Calculations on a sheet of Hf4 Se10 Zr1 with PBEsol yield a VBM depth below vacuum of 5.47 eV.